Computed values

formula	case	functional	remark	result
amorphous 1:1:2 indium-gallium-zinc oxide	O atom (bonded to 2 Ga and 1 Zn; 3.48 Å from the defect) at interstitial H (charge -1; as a hydroxyl; nearest metals Ga at 2.3 Å, Zn at 2.4 Å, In at 3.0 Å, Ga at 3.1 Å and In at 3.1 Å)	r2SCAN	not checked against measurements; a learned potential made the glass; it may ionize in a larger cell; metals trap two of the electrons, and in HSE06 such forms are almost never as stable as charge +1; without the cell's charged background, about 0.2 eV higher per unit of positive charge; with the core hole its sign may differ	initial-state O 1s binding-energy shift (relative to its element's mean in the defect-free film) 0.21 eV; initial-state O 1s binding-energy shift (relative to the same atom without the defect) -0.13 eV
amorphous 1:1:4 indium-gallium-zinc oxide	O atom (bonded to 4 Zn; 3.80 Å from the defect) at interstitial H (charge -1; as a hydroxyl; nearest metals Zn at 2.5 Å, Zn at 2.5 Å, Zn at 2.5 Å, Zn at 2.8 Å and Ga at 3.2 Å)	r2SCAN	not checked against measurements; a learned potential made the glass; it may ionize in a larger cell; metals trap two of the electrons, and in HSE06 such forms are almost never as stable as charge +1; without the cell's charged background, about 0.2 eV higher per unit of positive charge; with the core hole its sign may differ	initial-state O 1s binding-energy shift (relative to its element's mean in the defect-free film) -0.27 eV; initial-state O 1s binding-energy shift (relative to the same atom without the defect) 0.07 eV
a-InGaZnO4	O atom (bonded to 1 In, 1 Ga and 1 Zn; to 2 In, 1 Ga and 1 Zn without the defect; 2.81 Å from the defect) at an O vacancy (charge +2; the missing O was bonded to 3 In; nearest metals In at 2.1 Å, In at 2.2 Å, In at 2.4 Å, Ga at 3.2 Å and In at 3.3 Å)	r2SCAN	not checked against measurements; a learned potential made the glass; without the cell's charged background, about 0.2 eV higher per unit of positive charge; with the core hole its sign may differ	initial-state O 1s binding-energy shift (relative to its element's mean in the defect-free film) 0.59 eV; initial-state O 1s binding-energy shift (relative to the same atom without the defect) 0.22 eV
amorphous In-Ga-O with In:Ga = 1:1	O atom (bonded to 1 In and 2 Ga; 2.75 Å from the defect) at an O vacancy with one H 2.5 Å away (charge -1; as H on metal; the missing O was bonded to 3 In; the metals nearest to the vacant site are In at 1.6 Å, In at 1.9 Å, In at 2.2 Å, Ga at 3.2 Å and In at 3.5 Å)	r2SCAN	not checked against measurements; a learned potential made the glass; metals trap two of the electrons, and in HSE06 such forms are almost never as stable as charge +1; without the cell's charged background, about 0.2 eV higher per unit of positive charge; with the core hole its sign may differ	initial-state O 1s binding-energy shift (relative to its element's mean in the defect-free film) 0.30 eV; initial-state O 1s binding-energy shift (relative to the same atom without the defect) -0.04 eV
amorphous In-Ga-Zn oxide (In:Ga:Zn = 1:4:1)	O atom (bonded to 1 In, 1 Ga and 1 Zn; 3.41 Å from the defect) at an O vacancy holding one H (charge +1; as H on metal; the missing O was bonded to 1 In, 1 Ga and 1 Zn; nearest metals Ga at 2.1 Å, Zn at 2.1 Å, In at 2.7 Å, Ga at 2.7 Å and Zn at 3.1 Å)	r2SCAN	not checked against measurements; a learned potential made the glass; without the cell's charged background, about 0.2 eV higher per unit of positive charge; with the core hole its sign may differ	initial-state O 1s binding-energy shift (relative to its element's mean in the defect-free film) -0.27 eV; initial-state O 1s binding-energy shift (relative to the same atom without the defect) 0.00 eV
amorphous In-Zn-O with In:Zn = 5:1	O atom (bonded to 3 In and 1 Zn; 3.33 Å from the defect) at an O vacancy (charge +2; the missing O was bonded to 4 In; nearest metals In at 2.0 Å, In at 2.5 Å, In at 2.9 Å, In at 3.0 Å and Zn at 3.2 Å)	r2SCAN	not checked against measurements; a learned potential made the glass; includes a lasting rearrangement of the glass; without the cell's charged background, about 0.2 eV higher per unit of positive charge; with the core hole its sign may differ	initial-state O 1s binding-energy shift (relative to its element's mean in the defect-free film) 0.12 eV; initial-state O 1s binding-energy shift (relative to the same atom without the defect) -0.07 eV
amorphous In-Ga-Zn oxide (In:Ga:Zn = 3:2:1)	O atom (bonded to 1 In, 1 Ga and 1 Zn; 3.15 Å from the defect) at an O vacancy with one H 2.9 Å away (charge -1; as H on metal; the missing O was bonded to 1 In, 1 Ga and 2 Zn; the metals nearest to the vacant site are Ga at 1.7 Å, In at 1.9 Å, Zn at 2.2 Å, Zn at 2.3 Å and In at 3.6 Å)	r2SCAN	not checked against measurements; a learned potential made the glass; it may ionize in a larger cell; metals trap two of the electrons, and in HSE06 such forms are almost never as stable as charge +1; without the cell's charged background, about 0.2 eV higher per unit of positive charge; with the core hole its sign may differ	initial-state O 1s binding-energy shift (relative to its element's mean in the defect-free film) -0.16 eV; initial-state O 1s binding-energy shift (relative to the same atom without the defect) 0.04 eV
amorphous In-Ga-O with In:Ga = 1:5	O atom (bonded to 1 In and 2 Ga; 2.14 Å from the defect) at interstitial H (charge -1; as a hydroxyl; nearest metals Ga at 2.2 Å, Ga at 2.3 Å, Ga at 2.3 Å, Ga at 2.6 Å and Ga at 2.7 Å)	r2SCAN	not checked against measurements; a learned potential made the glass; metals trap two of the electrons, and in HSE06 such forms are almost never as stable as charge +1; includes a lasting rearrangement of the glass; without the cell's charged background, about 0.2 eV higher per unit of positive charge; with the core hole its sign may differ	initial-state O 1s binding-energy shift (relative to its element's mean in the defect-free film) -0.50 eV; initial-state O 1s binding-energy shift (relative to the same atom without the defect) -0.21 eV
amorphous Ga-Zn oxide (Ga:Zn = 1:1)	O atom (bonded to 2 Ga and 1 Zn; 2.68 Å from the defect) at an O vacancy (charge 0; the missing O was bonded to 2 Ga and 1 Zn; nearest metals Ga at 1.5 Å, Ga at 1.7 Å, Ga at 3.5 Å, Ga at 3.6 Å and Zn at 3.6 Å)	r2SCAN	not checked against measurements; a learned potential made the glass; includes a lasting rearrangement of the glass; with the core hole its sign may differ	initial-state O 1s binding-energy shift (relative to its element's mean in the defect-free film) 0.05 eV; initial-state O 1s binding-energy shift (relative to the same atom without the defect) -0.04 eV
amorphous Ga-Zn-O with Ga:Zn = 2:1	O atom (bonded to 2 Ga and 1 Zn; to 2 Ga and 2 Zn without the defect; 3.10 Å from the defect) at interstitial H (charge -1; as H on metal; nearest metals Zn at 1.7 Å, Ga at 1.7 Å, Ga at 3.2 Å, Ga at 3.3 Å and Ga at 3.4 Å)	r2SCAN	not checked against measurements; a learned potential made the glass; usually not the lowest form at this charge; includes a lasting rearrangement of the glass; without the cell's charged background, about 0.2 eV higher per unit of positive charge; with the core hole its sign may differ	initial-state O 1s binding-energy shift (relative to its element's mean in the defect-free film) 0.08 eV; initial-state O 1s binding-energy shift (relative to the same atom without the defect) -0.42 eV
a-Ga2O3	O atom (bonded to 4 Ga; to 3 Ga without the defect; 3.49 Å from the defect) at an O vacancy with one H 2.9 Å away (charge -1; as H on metal; the missing O was bonded to 3 Ga; the metals nearest to the vacant site are Ga at 1.3 Å, Ga at 1.6 Å, Ga at 2.6 Å, Ga at 3.5 Å and Ga at 3.5 Å)	r2SCAN	not checked against measurements; a learned potential made the glass; metals trap two of the electrons; without the cell's charged background, about 0.2 eV higher per unit of positive charge; with the core hole its sign may differ	initial-state O 1s binding-energy shift (relative to its element's mean in the defect-free film) -0.23 eV; initial-state O 1s binding-energy shift (relative to the same atom without the defect) -0.48 eV
amorphous In-Ga oxide (In:Ga = 2:1)	O atom (neighbours Ga at 1.96 Å (which has 5 O), In at 2.08 Å (6 O), In at 2.08 Å (5 O); 2.61 Å from the defect) at an O vacancy holding one H (charge +1; as H on metal; the missing O was bonded to 4 In; nearest metals In at 2.2 Å, In at 2.2 Å, In at 2.4 Å, In at 2.6 Å and In at 3.6 Å)	r2SCAN	not checked against measurements; a learned potential made the glass; without the cell's charged background, about 0.2 eV higher per unit of positive charge; with the core hole its sign may differ	initial-state O 1s binding-energy shift (relative to its element's mean in the defect-free film) -0.45 eV; initial-state O 1s binding-energy shift (relative to the same atom without the defect) 0.33 eV
amorphous In-Ga oxide (In:Ga = 1:2)	O atom (bonded to 3 Ga; 2.41 Å from the defect) at an O vacancy holding two H (charge 0; as two H on metals; the missing O was bonded to 3 Ga; nearest metals Ga at 1.9 Å, Ga at 2.3 Å, Ga at 2.4 Å, Ga at 2.9 Å and Ga at 3.0 Å)	r2SCAN	not checked against measurements; a learned potential made the glass; with the core hole its sign may differ	initial-state O 1s binding-energy shift (relative to its element's mean in the defect-free film) 0.04 eV; initial-state O 1s binding-energy shift (relative to the same atom without the defect) -0.19 eV
a-In2O3	O atom (bonded to 3 In; 2.64 Å from the defect) at an O vacancy holding one H (charge -1; as H on metal; the missing O was bonded to 3 In; nearest metals In at 1.7 Å, In at 1.9 Å, In at 2.2 Å, In at 3.3 Å and In at 3.7 Å)	r2SCAN	not checked against measurements; a learned potential made the glass; the structure isn't a minimum in HSE06; it may ionize in a larger cell; metals trap two of the electrons, and in HSE06 such forms are almost never as stable as charge +1; without the cell's charged background, about 0.2 eV higher per unit of positive charge; with the core hole its sign may differ	initial-state O 1s binding-energy shift (relative to its element's mean in the defect-free film) -0.40 eV; initial-state O 1s binding-energy shift (relative to the same atom without the defect) -0.17 eV
amorphous 2:3:1 indium-gallium-zinc oxide	O atom (bonded to 2 In, 1 Ga and 1 Zn; 3.33 Å from the defect) at an O vacancy holding one H (charge -1; as H on metal; the missing O was bonded to 1 In and 2 Ga; nearest metals In at 1.8 Å, Ga at 1.8 Å, Ga at 2.4 Å, Zn at 2.8 Å and In at 2.9 Å)	r2SCAN	not checked against measurements; a learned potential made the glass; metals trap two of the electrons, and in HSE06 such forms are almost never as stable as charge +1; without the cell's charged background, about 0.2 eV higher per unit of positive charge; with the core hole its sign may differ	initial-state O 1s binding-energy shift (relative to its element's mean in the defect-free film) 0.27 eV; initial-state O 1s binding-energy shift (relative to the same atom without the defect) 0.00 eV
amorphous 4:1:1 indium-gallium-zinc oxide	O atom (bonded to 3 In and 1 Ga; 3.28 Å from the defect) at an O vacancy (charge +2; the missing O was bonded to 2 In and 1 Ga; nearest metals In at 2.3 Å, Ga at 2.6 Å, In at 2.8 Å, Zn at 3.0 Å and In at 3.8 Å)	r2SCAN	not checked against measurements; a learned potential made the glass; without the cell's charged background, about 0.2 eV higher per unit of positive charge; with the core hole its sign may differ	initial-state O 1s binding-energy shift (relative to its element's mean in the defect-free film) 0.78 eV; initial-state O 1s binding-energy shift (relative to the same atom without the defect) 0.17 eV
amorphous Ga-Zn-O with Ga:Zn = 1:5	O atom (bonded to 4 Zn; 3.26 Å from the defect) at interstitial H (charge -1; as a hydroxyl; nearest metals Zn at 2.5 Å, Zn at 2.5 Å, Zn at 2.8 Å, Zn at 2.9 Å and Ga at 3.0 Å)	r2SCAN	not checked against measurements; a learned potential made the glass; metals trap two of the electrons, and in HSE06 such forms are almost never as stable as charge +1; includes a lasting rearrangement of the glass; without the cell's charged background, about 0.2 eV higher per unit of positive charge; with the core hole its sign may differ	initial-state O 1s binding-energy shift (relative to its element's mean in the defect-free film) 0.22 eV; initial-state O 1s binding-energy shift (relative to the same atom without the defect) 0.11 eV
amorphous In-Ga-Zn oxide (In:Ga:Zn = 2:1:2)	O atom (bonded to 2 In, 1 Ga and 1 Zn; 2.82 Å from the defect) at an O vacancy (charge 0; the missing O was bonded to 2 In, 1 Ga and 1 Zn; nearest metals Zn at 1.5 Å, Ga at 1.6 Å, In at 2.7 Å, In at 2.7 Å and Zn at 3.2 Å)	r2SCAN	not checked against measurements; a learned potential made the glass; with the core hole its sign may differ	initial-state O 1s binding-energy shift (relative to its element's mean in the defect-free film) 0.41 eV; initial-state O 1s binding-energy shift (relative to the same atom without the defect) -0.01 eV
amorphous In-Ga-Zn oxide (In:Ga:Zn = 1:2:1)	O atom (bonded to 1 Ga and 2 Zn; 3.28 Å from the defect) at an O vacancy holding one H (charge +1; as H on metal; the missing O was bonded to 1 In and 2 Ga; nearest metals Ga at 1.7 Å, In at 2.7 Å, Ga at 2.9 Å, Ga at 3.0 Å and Zn at 3.1 Å)	r2SCAN	not checked against measurements; a learned potential made the glass; without the cell's charged background, about 0.2 eV higher per unit of positive charge; with the core hole its sign may differ	initial-state O 1s binding-energy shift (relative to its element's mean in the defect-free film) -0.17 eV; initial-state O 1s binding-energy shift (relative to the same atom without the defect) 0.28 eV
amorphous 3:1:1 indium-gallium-zinc oxide	O atom (bonded to 2 In and 1 Zn; 3.57 Å from the defect) at an O vacancy holding one H (charge +1; as H on metal; the missing O was bonded to 1 In and 2 Ga; nearest metals Ga at 1.9 Å, Ga at 2.2 Å, In at 2.8 Å, In at 3.4 Å and In at 3.5 Å)	r2SCAN	not checked against measurements; a learned potential made the glass; without the cell's charged background, about 0.2 eV higher per unit of positive charge; with the core hole its sign may differ	initial-state O 1s binding-energy shift (relative to its element's mean in the defect-free film) -0.27 eV; initial-state O 1s binding-energy shift (relative to the same atom without the defect) -0.04 eV
amorphous 1:3:6 indium-gallium-zinc oxide	O atom (bonded to 1 In and 3 Zn; 3.35 Å from the defect) at interstitial H (charge -1; as H on metal; nearest metals Zn at 1.7 Å, Zn at 1.8 Å, Zn at 1.9 Å, Zn at 2.4 Å and Ga at 3.1 Å)	r2SCAN	not checked against measurements; a learned potential made the glass; usually not the lowest form at this charge; includes a lasting rearrangement of the glass; without the cell's charged background, about 0.2 eV higher per unit of positive charge; with the core hole its sign may differ	initial-state O 1s binding-energy shift (relative to its element's mean in the defect-free film) -0.16 eV; initial-state O 1s binding-energy shift (relative to the same atom without the defect) 0.13 eV
amorphous In-Ga-O with In:Ga = 3:1	O atom (bonded to 2 In and 1 Ga; 3.43 Å from the defect) at an O vacancy (charge 0; the missing O was bonded to 3 In; nearest metals In at 1.6 Å, In at 1.8 Å, In at 2.3 Å, Ga at 3.6 Å and In at 3.8 Å)	r2SCAN	not checked against measurements; a learned potential made the glass; with the core hole its sign may differ	initial-state O 1s binding-energy shift (relative to its element's mean in the defect-free film) -0.03 eV; initial-state O 1s binding-energy shift (relative to the same atom without the defect) -0.07 eV
amorphous Ga-Zn-O with Ga:Zn = 5:1	O atom (bonded to 2 Ga and 1 Zn; 2.42 Å from the defect) (the lower in shift of 2 such) at interstitial H (charge -1; as a hydroxyl; nearest metals Ga at 2.5 Å, Zn at 2.6 Å, Ga at 2.7 Å, Zn at 2.8 Å and Ga at 3.0 Å)	r2SCAN	not checked against measurements; a learned potential made the glass; metals trap two of the electrons; without the cell's charged background, about 0.2 eV higher per unit of positive charge; with the core hole its sign may differ	initial-state O 1s binding-energy shift (relative to its element's mean in the defect-free film) -0.32 eV; initial-state O 1s binding-energy shift (relative to the same atom without the defect) -0.15 eV
amorphous In-Zn-O with In:Zn = 2:1	O atom (bonded to 3 In and 1 Zn; 2.87 Å from the defect) at interstitial H (charge +1; as a hydroxyl; nearest metals Zn at 2.4 Å, Zn at 2.5 Å, Zn at 2.5 Å, In at 2.8 Å and Zn at 2.9 Å)	r2SCAN	not checked against measurements; a learned potential made the glass; without the cell's charged background, about 0.2 eV higher per unit of positive charge; with the core hole its sign may differ	initial-state O 1s binding-energy shift (relative to its element's mean in the defect-free film) 0.12 eV; initial-state O 1s binding-energy shift (relative to the same atom without the defect) 0.14 eV
amorphous In-Zn oxide (In:Zn = 1:3)	O atom (bonded to 2 In and 2 Zn; 2.98 Å from the defect) at interstitial H (charge +1; as a hydroxyl; nearest metals Zn at 2.3 Å, Zn at 2.4 Å, In at 2.6 Å, In at 2.8 Å and In at 2.9 Å)	r2SCAN	not checked against measurements; a learned potential made the glass; without the cell's charged background, about 0.2 eV higher per unit of positive charge; with the core hole its sign may differ	initial-state O 1s binding-energy shift (relative to its element's mean in the defect-free film) 0.25 eV; initial-state O 1s binding-energy shift (relative to the same atom without the defect) 0.40 eV
amorphous In-Ga-Zn oxide (In:Ga:Zn = 10:1:1)	O atom (bonded to 3 In and 1 Zn; 3.78 Å from the defect) at interstitial H (charge -1; as H on metal; nearest metals In at 1.9 Å, In at 2.2 Å, Ga at 2.9 Å, Zn at 2.9 Å and In at 3.1 Å)	r2SCAN	not checked against measurements; a learned potential made the glass; usually not the lowest form at this charge; without the cell's charged background, about 0.2 eV higher per unit of positive charge; with the core hole its sign may differ	initial-state O 1s binding-energy shift (relative to its element's mean in the defect-free film) 0.21 eV; initial-state O 1s binding-energy shift (relative to the same atom without the defect) 0.01 eV
amorphous In-Zn-O with In:Zn = 1:2	O vacancy (charge 0)	r2SCAN	not checked against measurements; a learned potential made the glass; with the core hole its sign may differ; some sites may ionize in a larger cell; some sites aren't minima in HSE06; some sites include a lasting rearrangement of the glass	initial-state O 1s binding-energy shift (averaged over the O within 4 Å of the defect, relative to the same atoms without it, mean over 26 sites) 0.03 eV; initial-state O 1s binding-energy shift (averaged over the O within 4 Å of the defect, relative to the same atoms without it, lowest of 26 sites) -0.08 eV; initial-state O 1s binding-energy shift (averaged over the O within 4 Å of the defect, relative to the same atoms without it, highest of 26 sites) 0.16 eV; scatter (1σ) of the initial-state O 1s binding-energy shift (among 26 sites, each averaged over the O within 4 Å of the defect, relative to the same atoms without it) 0.06 eV
amorphous In-Ga-Zn oxide (In:Ga:Zn = 2:1:3)	O atom (bonded to 2 In and 1 Ga; 1.56 Å from the defect) at interstitial H (charge -1; as a hydroxyl; nearest metals Zn at 2.3 Å, In at 2.5 Å, Zn at 2.6 Å, In at 2.8 Å and In at 2.8 Å)	r2SCAN	not checked against measurements; a learned potential made the glass; it may ionize in a larger cell; metals trap two of the electrons, and in HSE06 such forms are almost never as stable as charge +1; without the cell's charged background, about 0.2 eV higher per unit of positive charge; with the core hole its sign may differ	initial-state O 1s binding-energy shift (relative to its element's mean in the defect-free film) -0.45 eV; initial-state O 1s binding-energy shift (relative to the same atom without the defect) 0.08 eV
amorphous Ga-Zn-O with Ga:Zn = 1:2	O atom (bonded to 1 Ga and 3 Zn; 3.41 Å from the defect) at an O vacancy holding one H (charge +1; as H on metal; the missing O was bonded to 1 Ga and 3 Zn; nearest metals Ga at 1.8 Å, Zn at 2.3 Å, Zn at 2.4 Å, Zn at 2.5 Å and Zn at 3.6 Å)	r2SCAN	not checked against measurements; a learned potential made the glass; without the cell's charged background, about 0.2 eV higher per unit of positive charge; with the core hole its sign may differ	initial-state O 1s binding-energy shift (relative to its element's mean in the defect-free film) 0.17 eV; initial-state O 1s binding-energy shift (relative to the same atom without the defect) -0.13 eV
amorphous 2:1:1 indium-gallium-zinc oxide	O atom (bonded to 2 In and 1 Ga; to 3 In and 1 Ga without the defect; 3.08 Å from the defect) at an O vacancy holding one H (charge +1; as H on metal; the missing O was bonded to 1 In, 2 Ga and 1 Zn; nearest metals Ga at 1.8 Å, Zn at 1.8 Å, In at 2.2 Å, Ga at 2.9 Å and In at 3.7 Å)	r2SCAN	not checked against measurements; a learned potential made the glass; without the cell's charged background, about 0.2 eV higher per unit of positive charge; with the core hole its sign may differ	initial-state O 1s binding-energy shift (relative to its element's mean in the defect-free film) 0.02 eV; initial-state O 1s binding-energy shift (relative to the same atom without the defect) -0.11 eV